First-principles data

B2 YAu (space group Pm-3m) / DFT-PBEsol / second-order elastic constant C44 37.16 GPa / polarization-averaged intraband plasma energy 5.388 eV / ρ × λ (directional average) 11.75 10⁻¹⁶ Ω m² / νH 0.349 / polycrystalline longitudinal sound velocity 3.625 km s⁻¹ / vt (polycrystal) 1.747 km s⁻¹
cubic K3CsCl4 (space group Pm-3m, no. 221) / DFT-PBEsol / static εr 7.0